Calculated properties

| crystal | symmetry | system | theory | remark | result |
|---|---|---|---|---|---|
| OH-terminated α-Al₂O₃(11̄02) with 4.1 terminal OH nm⁻² and 4.1 bridging OH nm⁻² | - | band of the O-H stretch of hydrogen-bonded OH bonded to three Al (the 2nd highest in wavenumber of 3 such; one mode per cell) at the reacting site after the step O-H* + SiMe3(NMe2) → O-SiMe3* + HNMe2, 1.2 nm² cell | rev-vdW-DF2 | the product may have lower forms | mean bond distance of the stretching bonds 1.027 Å |
| bare θ-TaN(0001), ending in Ta | - | C atom (in C3H7O; bonded to H, O and 2 C) of reacted iPrOH (split into C3H7O (on Ta) and H (on Ta)), coverage 1.12 per nm² | PBEsol ΔSCF on r²SCAN+rVV10 geometries | its lab check passed, but had no case like this; the surface is metastable, as it has a lower form; other products may be lower | C 1s binding energy (referenced to the Fermi level, calibrated to one measured line) 286.55 eV |
| c-silicon | - | Si-Bi pair (Siᵢ–Bi_Si), net spin 1 μB at charge +2 and 0 μB at charge +1, in a metastable form at charge +1 | r²SCAN + one-dimensional multiphonon theory with HSE06 coupling | one charge is never the lowest (negative U); it has rearranged away from the named sites; the pair isn't bound at some charges; such values missed their lab check badly, and real capture can be far faster | direct multiphonon hole capture cross-section at 300 K, charge state +1 7.2e-17 cm² |
| reaction O₂* → 2 O* on Ru(0001) precovered with 1.3 hfac per nm² | - | 1.59 nm² cell, hfac: hexafluoroacetylacetonate | harmonic transition-state theory on r²SCAN+rVV10//rev-vdW-DF2 | the same calculation in rev-vdW-DF2 missed its lab check on clean surfaces' barriers; no saddle was found on the path | log₁₀(k_−1/s⁻¹), reverse step, per site with θ = 1 for each reacting adsorbate, T = 300 °C -24.1 |
| gaseous NbO(OH)(OiPr)2 | - | name: hydroxodiisopropoxooxoniobium | G0W0@ωB97X-D3(BJ)//ωB97X-D3(BJ) | not checked against measurements | IE of occupied level 19, numbered from the top with degenerate levels merged 24.5 eV; IE of occupied level 20, numbered from the top with degenerate levels merged 26.3 eV; IE of occupied level 21, numbered from the top with degenerate levels merged 30.2 eV |
| BH₂F(a) → BH₂(a) + F(a) on the Ir(100) facet | - | - | rev-vdW-DF2 | this method missed its lab check; the path may rise further; only an estimate, as no saddle converged; a reactant or product has no intact minimum; further bonds break past the saddle | energy of the activated complex relative to the reactant in the gas phase -0.11 eV |
| pristine Ta(110) | - | ordered monolayer of the alcohol C8H18O (R-OH → RO* + ½ H2, R = octyl), 3.72 molecules per nm², 2 per cell | BEEF-vdW on rev-vdW-DF2 geometries | not checked against measurements | average reaction energy per adsorbate (uncoated surface and gas as reference, negative = favourable) -2.41 eV; substrate work function before coating 5.01 eV |
| a-InGaZnO (In:Ga:Zn = 4:2:3) | - | mean spectrum of 8 random O atoms, defect-free, quenched sample 6, 1 eV broadening, energy scale calibrated to ZnO's measured peak | LAK with a full core hole on r²SCAN geometries | such values missed their lab check; a learned potential made the glass | oxygen K-edge photoabsorption onset (defined by σ reaching 0.25 Mb) 531.75 eV; center of gravity of the O K-edge absorption from 528 to 548 eV 538.55 eV; energy of the absorption maximum in the single-peaked O K-edge spectrum 534.1 eV |
| gas-phase protolysis MnCp2 + PH3 → Mn(PH2)Cp + CpH | - | - | PW6B95-D3(BJ)//ωB97X-D3(BJ) | the same calculation in ωB97M-V missed its lab check on activation energies; a ground state's spin is unsure | activation enthalpy at 298 K (from separated reactants, sextet path) 94.6 kJ/mol |
| A-type lanthanum oxide | - | H-vacancy pair (Hᵢ–v_O), charge +1, on the O site with 6 La at 2.73 Å, atom: O with 4 La at 2.31 to 2.45 Å, 5.1 Å from the defect | r²SCAN ΔSCF | such values missed their lab check; the H fills the vacancy | ΔE_B(O 1s) relative to the same site in the perfect lattice 0.20 eV; O 1s core-level binding energy shift relative to the average over O sites in the perfect crystal 0.33 eV; initial-state O 1s binding-energy shift with respect to the corresponding site in the pristine crystal 0.19 eV; final-state term of the O 1s CLS (referenced to the equivalent site in the defect-free bulk) 0.01 eV |
| hydroxylated monoclinic ZrO2(-111), with 4.5 bridging OH per nm² | - | N atom (bonded to 2 C and Ti, and to Zr of the surface; N-C 1.47 Å, N-Ti 2.00 Å, N-surface Zr 2.44 Å) of intact adsorbed Ti(NMe2)4, coverage 0.75 per nm² | HSE06 ΔSCF on r²SCAN+rVV10 geometries | its lab check passed, but had no case like this; a bond of the surface opens | N 1s BE (vs. E_vac of the adsorbate-free surface, one-point calibration to experiment) 402.97 eV |
| polar orthorhombic (Pca21) ZrO2 with Ge on 6.25% of the cation sites and Sn on 6.25% of the cation sites | - | stress-free, one quasi-random Zr28Ge2Sn2O64 cell | r²SCAN+rVV10 | not checked against measurements | unit-cell parameter a 5.317 Å; b-axis length 5.034 Å; c 5.074 Å |
| OH-terminated α-cristobalite SiO₂(101) with 4.9 OH nm⁻² as single silanols | - | reaction O-AlH2(NMe3)* + NH3 → O-AlH(NH2)(NMe3)* + H2 (co-reactant's ligand exchange; following O-H* + AlH3(NMe3) → O-AlH2(NMe3)* + H2; the grafted Al is bonded to one O of the surface), 1.63 nm² cell | r²SCAN+rVV10 | not checked against measurements | reactant E_ad (negative for exothermic adsorption) -0.74 eV; reaction energy with reactants and products at infinite separation -0.99 eV; reaction energy from isolated reactants to adsorbed products (before desorption) -1.06 eV; volatile by-product desorption energy 0.08 eV |
| a-InZnO (In:Zn = 2:1) | - | O atom (bonded to 3 In and 1 Zn; 3.51 Å from the defect) at interstitial H (charge +1; as a hydroxyl; nearest metals Zn at 2.4 Å, In at 2.5 Å, Zn at 2.5 Å, In at 2.9 Å and Zn at 3.1 Å) | HSE06 on r²SCAN geometries | such values missed their lab check; a learned potential made the glass; the sign means little, as η is near 1 | ¹⁷O quadrupolar coupling constant C_Q -2.37 MHz |
| beta-gallium oxide | C2/m | substitutional Be impurity at the Ga site (Be_Ga), tetrahedral Ga site, charge +1, no free-carrier scattering, 1e20 defects/cm³ | HSE06 (partly with r²SCAN force constants) + T-matrix and Boltzmann transport | the same calculation in r2SCAN missed its lab check on dopants that give free carriers; the longest shear waves are probably too slow | avg. phonon-defect scattering rate (ΔM only, f = 1 THz) 0.056 ns⁻¹ |
| I-covered Au(100) at a coverage of 8.9 I atoms/nm², starting from the clean surface | - | removal of one surface atom as AuI(g), 1.34 nm² cell | RPBE//r²SCAN+rVV10 | not checked against measurements; a rebuilt layer, which a real surface needn't reach; an upper bound | energy of removal at the most favourable site found, using surface ligands where any are needed 1.16 eV |